Relaxed structures from a DFT study of an ordered alloy with Be on 1 of 16 Mo sites in Mo (Im-3m); neutral Mo15Be cell of symmetry Pm-3m, in tension along [100]

They can include metastable forms, forms that only their symmetry keeps from distorting, and reference structures, such as a clean host or a free molecule. Many lattices were held, and may come from another functional.

The crystal with its guest (Mo15Be), relaxed in r2SCAN with the lattice free:
{"group": "Pm-3m", "cell": {"a": 6.26}, "sites": [["Be", "1a", 0, 0, 0], ["Mo", "1b", 0.5, 0.5, 0.5], ["Mo", "3c", 0, 0.5, 0.5], ["Mo", "3d", 0, 0, 0.5], ["Mo", "8g", 0.2497, 0.2497, 0.2497]]}

The crystal with its guest (Mo15Be), relaxed in r2SCAN with its tensile strain held at 1% and its other strains free:
{"group": "P4/mmm", "cell": {"a": 6.243, "c": 6.323}, "sites": [["Be", "1a", 0, 0, 0], ["Mo", "1b", 0, 0, 0.5], ["Mo", "1c", 0.5, 0.5, 0], ["Mo", "1d", 0.5, 0.5, 0.5], ["Mo", "2e", 0, 0.5, 0.5], ["Mo", "2f", 0, 0.5, 0], ["Mo", "8r", 0.2497, 0.2497, 0.2499]]}

The crystal with its guest (Mo15Be), relaxed in r2SCAN with its tensile strain held at 2.5% and its other strains free:
{"group": "P4/mmm", "cell": {"a": 6.218, "c": 6.417}, "sites": [["Be", "1a", 0, 0, 0], ["Mo", "1b", 0, 0, 0.5], ["Mo", "1c", 0.5, 0.5, 0], ["Mo", "1d", 0.5, 0.5, 0.5], ["Mo", "2e", 0, 0.5, 0.5], ["Mo", "2f", 0, 0.5, 0], ["Mo", "8r", 0.2497, 0.2497, 0.2501]]}

The crystal with its guest (Mo15Be), relaxed in r2SCAN with its tensile strain held at 5% and its other strains free:
{"group": "P4/mmm", "cell": {"a": 6.178, "c": 6.573}, "sites": [["Be", "1a", 0, 0, 0], ["Mo", "1b", 0, 0, 0.5], ["Mo", "1c", 0.5, 0.5, 0], ["Mo", "1d", 0.5, 0.5, 0.5], ["Mo", "2e", 0, 0.5, 0.5], ["Mo", "2f", 0, 0.5, 0], ["Mo", "8r", 0.2495, 0.2495, 0.2505]]}

The crystal with its guest (Mo15Be), relaxed in r2SCAN with its tensile strain held at 7.5% and its other strains free:
{"group": "P4/mmm", "cell": {"a": 6.135, "c": 6.73}, "sites": [["Be", "1a", 0, 0, 0], ["Mo", "1b", 0, 0, 0.5], ["Mo", "1c", 0.5, 0.5, 0], ["Mo", "1d", 0.5, 0.5, 0.5], ["Mo", "2e", 0, 0.5, 0.5], ["Mo", "2f", 0, 0.5, 0], ["Mo", "8r", 0.2493, 0.2493, 0.2507]]}

The crystal with its guest (Mo15Be), relaxed in r2SCAN with its tensile strain held at 10% and its other strains free:
{"group": "P4/mmm", "cell": {"a": 6.091, "c": 6.886}, "sites": [["Be", "1a", 0, 0, 0], ["Mo", "1b", 0, 0, 0.5], ["Mo", "1c", 0.5, 0.5, 0], ["Mo", "1d", 0.5, 0.5, 0.5], ["Mo", "2e", 0, 0.5, 0.5], ["Mo", "2f", 0, 0.5, 0], ["Mo", "8r", 0.2491, 0.2491, 0.2508]]}

The crystal with its guest (Mo15Be), relaxed in r2SCAN with its tensile strain held at 15% and its other strains free:
{"group": "P4/mmm", "cell": {"a": 5.974, "c": 7.199}, "sites": [["Be", "1a", 0, 0, 0], ["Mo", "1b", 0, 0, 0.5], ["Mo", "1c", 0.5, 0.5, 0], ["Mo", "1d", 0.5, 0.5, 0.5], ["Mo", "2e", 0, 0.5, 0.5], ["Mo", "2f", 0, 0.5, 0], ["Mo", "8r", 0.2482, 0.2482, 0.2481]]}

The crystal with its guest (Mo15Be), relaxed in r2SCAN with its tensile strain held at 13.75% and its other strains free:
{"group": "P4/mmm", "cell": {"a": 6.009, "c": 7.121}, "sites": [["Be", "1a", 0, 0, 0], ["Mo", "1b", 0, 0, 0.5], ["Mo", "1c", 0.5, 0.5, 0], ["Mo", "1d", 0.5, 0.5, 0.5], ["Mo", "2e", 0, 0.5, 0.5], ["Mo", "2f", 0, 0.5, 0], ["Mo", "8r", 0.248, 0.248, 0.2506]]}

The crystal with its guest (Mo15Be), relaxed in r2SCAN with its tensile strain held at 12.5% and its other strains free:
{"group": "P4/mmm", "cell": {"a": 6.038, "c": 7.043}, "sites": [["Be", "1a", 0, 0, 0], ["Mo", "1b", 0, 0, 0.5], ["Mo", "1c", 0.5, 0.5, 0], ["Mo", "1d", 0.5, 0.5, 0.5], ["Mo", "2e", 0, 0.5, 0.5], ["Mo", "2f", 0, 0.5, 0], ["Mo", "8r", 0.2485, 0.2485, 0.2505]]}

The crystal with its guest (Mo15Be), relaxed in PBEsol with the lattice free:
{"group": "Pm-3m", "cell": {"a": 6.219}, "sites": [["Be", "1a", 0, 0, 0], ["Mo", "1b", 0.5, 0.5, 0.5], ["Mo", "3c", 0, 0.5, 0.5], ["Mo", "3d", 0, 0, 0.5], ["Mo", "8g", 0.2494, 0.2494, 0.2494]]}

The crystal with its guest (Mo15Be), relaxed in PBEsol with its tensile strain held at 1% and its other strains free:
{"group": "P4/mmm", "cell": {"a": 6.201, "c": 6.281}, "sites": [["Be", "1a", 0, 0, 0], ["Mo", "1b", 0, 0, 0.5], ["Mo", "1c", 0.5, 0.5, 0], ["Mo", "1d", 0.5, 0.5, 0.5], ["Mo", "2e", 0, 0.5, 0.5], ["Mo", "2f", 0, 0.5, 0], ["Mo", "8r", 0.2495, 0.2495, 0.2496]]}

The crystal with its guest (Mo15Be), relaxed in PBEsol with its tensile strain held at 2.5% and its other strains free:
{"group": "P4/mmm", "cell": {"a": 6.175, "c": 6.374}, "sites": [["Be", "1a", 0, 0, 0], ["Mo", "1b", 0, 0, 0.5], ["Mo", "1c", 0.5, 0.5, 0], ["Mo", "1d", 0.5, 0.5, 0.5], ["Mo", "2e", 0, 0.5, 0.5], ["Mo", "2f", 0, 0.5, 0], ["Mo", "8r", 0.2495, 0.2495, 0.2498]]}

The crystal with its guest (Mo15Be), relaxed in PBEsol with its tensile strain held at 5% and its other strains free:
{"group": "P4/mmm", "cell": {"a": 6.134, "c": 6.529}, "sites": [["Be", "1a", 0, 0, 0], ["Mo", "1b", 0, 0, 0.5], ["Mo", "1c", 0.5, 0.5, 0], ["Mo", "1d", 0.5, 0.5, 0.5], ["Mo", "2e", 0, 0.5, 0.5], ["Mo", "2f", 0, 0.5, 0], ["Mo", "8r", 0.2494, 0.2494, 0.2501]]}

The crystal with its guest (Mo15Be), relaxed in PBEsol with its tensile strain held at 7.5% and its other strains free:
{"group": "P4/mmm", "cell": {"a": 6.091, "c": 6.685}, "sites": [["Be", "1a", 0, 0, 0], ["Mo", "1b", 0, 0, 0.5], ["Mo", "1c", 0.5, 0.5, 0], ["Mo", "1d", 0.5, 0.5, 0.5], ["Mo", "2e", 0, 0.5, 0.5], ["Mo", "2f", 0, 0.5, 0], ["Mo", "8r", 0.2492, 0.2492, 0.2501]]}

The crystal with its guest (Mo15Be), relaxed in PBEsol with its tensile strain held at 10% and its other strains free:
{"group": "P4/mmm", "cell": {"a": 6.046, "c": 6.84}, "sites": [["Be", "1a", 0, 0, 0], ["Mo", "1b", 0, 0, 0.5], ["Mo", "1c", 0.5, 0.5, 0], ["Mo", "1d", 0.5, 0.5, 0.5], ["Mo", "2e", 0, 0.5, 0.5], ["Mo", "2f", 0, 0.5, 0], ["Mo", "8r", 0.249, 0.249, 0.2502]]}

The crystal with its guest (Mo15Be), relaxed in PBEsol with its tensile strain held at 15% and its other strains free:
{"group": "P4/mmm", "cell": {"a": 5.919, "c": 7.151}, "sites": [["Be", "1a", 0, 0, 0], ["Mo", "1b", 0, 0, 0.5], ["Mo", "1c", 0.5, 0.5, 0], ["Mo", "1d", 0.5, 0.5, 0.5], ["Mo", "2e", 0, 0.5, 0.5], ["Mo", "2f", 0, 0.5, 0], ["Mo", "8r", 0.2482, 0.2482, 0.2458]]}

The crystal with its guest (Mo15Be), relaxed in PBEsol with its tensile strain held at 13.75% and its other strains free:
{"group": "P4/mmm", "cell": {"a": 5.957, "c": 7.074}, "sites": [["Be", "1a", 0, 0, 0], ["Mo", "1b", 0, 0, 0.5], ["Mo", "1c", 0.5, 0.5, 0], ["Mo", "1d", 0.5, 0.5, 0.5], ["Mo", "2e", 0, 0.5, 0.5], ["Mo", "2f", 0, 0.5, 0], ["Mo", "8r", 0.2481, 0.2481, 0.2487]]}

The crystal with its guest (Mo15Be), relaxed in PBEsol with its tensile strain held at 12.5% and its other strains free:
{"group": "P4/mmm", "cell": {"a": 5.989, "c": 6.996}, "sites": [["Be", "1a", 0, 0, 0], ["Mo", "1b", 0, 0, 0.5], ["Mo", "1c", 0.5, 0.5, 0], ["Mo", "1d", 0.5, 0.5, 0.5], ["Mo", "2e", 0, 0.5, 0.5], ["Mo", "2f", 0, 0.5, 0], ["Mo", "8r", 0.2484, 0.2484, 0.2494]]}

The crystal with its guest (Mo15Be), relaxed in PBEsol with its tensile strain held at 11.25% and its other strains free:
{"group": "P4/mmm", "cell": {"a": 6.019, "c": 6.918}, "sites": [["Be", "1a", 0, 0, 0], ["Mo", "1b", 0, 0, 0.5], ["Mo", "1c", 0.5, 0.5, 0], ["Mo", "1d", 0.5, 0.5, 0.5], ["Mo", "2e", 0, 0.5, 0.5], ["Mo", "2f", 0, 0.5, 0], ["Mo", "8r", 0.2486, 0.2486, 0.2501]]}

The crystal with its guest (Mo15Be), relaxed in RPBE with the lattice free:
{"group": "Pm-3m", "cell": {"a": 6.309}, "sites": [["Be", "1a", 0, 0, 0], ["Mo", "1b", 0.5, 0.5, 0.5], ["Mo", "3c", 0, 0.5, 0.5], ["Mo", "3d", 0, 0, 0.5], ["Mo", "8g", 0.2495, 0.2495, 0.2495]]}

The crystal with its guest (Mo15Be), relaxed in RPBE with its tensile strain held at 1% and its other strains free:
{"group": "P4/mmm", "cell": {"a": 6.291, "c": 6.372}, "sites": [["Be", "1a", 0, 0, 0], ["Mo", "1b", 0, 0, 0.5], ["Mo", "1c", 0.5, 0.5, 0], ["Mo", "1d", 0.5, 0.5, 0.5], ["Mo", "2e", 0, 0.5, 0.5], ["Mo", "2f", 0, 0.5, 0], ["Mo", "8r", 0.2495, 0.2495, 0.2497]]}

The crystal with its guest (Mo15Be), relaxed in RPBE with its tensile strain held at 2.5% and its other strains free:
{"group": "P4/mmm", "cell": {"a": 6.266, "c": 6.466}, "sites": [["Be", "1a", 0, 0, 0], ["Mo", "1b", 0, 0, 0.5], ["Mo", "1c", 0.5, 0.5, 0], ["Mo", "1d", 0.5, 0.5, 0.5], ["Mo", "2e", 0, 0.5, 0.5], ["Mo", "2f", 0, 0.5, 0], ["Mo", "8r", 0.2495, 0.2495, 0.2499]]}

The crystal with its guest (Mo15Be), relaxed in RPBE with its tensile strain held at 5% and its other strains free:
{"group": "P4/mmm", "cell": {"a": 6.224, "c": 6.624}, "sites": [["Be", "1a", 0, 0, 0], ["Mo", "1b", 0, 0, 0.5], ["Mo", "1c", 0.5, 0.5, 0], ["Mo", "1d", 0.5, 0.5, 0.5], ["Mo", "2e", 0, 0.5, 0.5], ["Mo", "2f", 0, 0.5, 0], ["Mo", "8r", 0.2494, 0.2494, 0.2502]]}

The crystal with its guest (Mo15Be), relaxed in RPBE with its tensile strain held at 7.5% and its other strains free:
{"group": "P4/mmm", "cell": {"a": 6.181, "c": 6.782}, "sites": [["Be", "1a", 0, 0, 0], ["Mo", "1b", 0, 0, 0.5], ["Mo", "1c", 0.5, 0.5, 0], ["Mo", "1d", 0.5, 0.5, 0.5], ["Mo", "2e", 0, 0.5, 0.5], ["Mo", "2f", 0, 0.5, 0], ["Mo", "8r", 0.2492, 0.2492, 0.2504]]}

The crystal with its guest (Mo15Be), relaxed in RPBE with its tensile strain held at 10% and its other strains free:
{"group": "P4/mmm", "cell": {"a": 6.136, "c": 6.939}, "sites": [["Be", "1a", 0, 0, 0], ["Mo", "1b", 0, 0, 0.5], ["Mo", "1c", 0.5, 0.5, 0], ["Mo", "1d", 0.5, 0.5, 0.5], ["Mo", "2e", 0, 0.5, 0.5], ["Mo", "2f", 0, 0.5, 0], ["Mo", "8r", 0.2489, 0.2489, 0.2505]]}

The crystal with its guest (Mo15Be), relaxed in RPBE with its tensile strain held at 15% and its other strains free:
{"group": "P4/mmm", "cell": {"a": 6.011, "c": 7.255}, "sites": [["Be", "1a", 0, 0, 0], ["Mo", "1b", 0, 0, 0.5], ["Mo", "1c", 0.5, 0.5, 0], ["Mo", "1d", 0.5, 0.5, 0.5], ["Mo", "2e", 0, 0.5, 0.5], ["Mo", "2f", 0, 0.5, 0], ["Mo", "8r", 0.2483, 0.2483, 0.2467]]}

The crystal with its guest (Mo15Be), relaxed in RPBE with its tensile strain held at 13.75% and its other strains free:
{"group": "P4/mmm", "cell": {"a": 6.048, "c": 7.176}, "sites": [["Be", "1a", 0, 0, 0], ["Mo", "1b", 0, 0, 0.5], ["Mo", "1c", 0.5, 0.5, 0], ["Mo", "1d", 0.5, 0.5, 0.5], ["Mo", "2e", 0, 0.5, 0.5], ["Mo", "2f", 0, 0.5, 0], ["Mo", "8r", 0.2482, 0.2482, 0.2488]]}

The crystal with its guest (Mo15Be), relaxed in RPBE with its tensile strain held at 12.5% and its other strains free:
{"group": "P4/mmm", "cell": {"a": 6.08, "c": 7.097}, "sites": [["Be", "1a", 0, 0, 0], ["Mo", "1b", 0, 0, 0.5], ["Mo", "1c", 0.5, 0.5, 0], ["Mo", "1d", 0.5, 0.5, 0.5], ["Mo", "2e", 0, 0.5, 0.5], ["Mo", "2f", 0, 0.5, 0], ["Mo", "8r", 0.2483, 0.2483, 0.2499]]}

The crystal with its guest (Mo15Be), relaxed in RPBE with its tensile strain held at 11.25% and its other strains free:
{"group": "P4/mmm", "cell": {"a": 6.109, "c": 7.018}, "sites": [["Be", "1a", 0, 0, 0], ["Mo", "1b", 0, 0, 0.5], ["Mo", "1c", 0.5, 0.5, 0], ["Mo", "1d", 0.5, 0.5, 0.5], ["Mo", "2e", 0, 0.5, 0.5], ["Mo", "2f", 0, 0.5, 0], ["Mo", "8r", 0.2486, 0.2486, 0.2505]]}
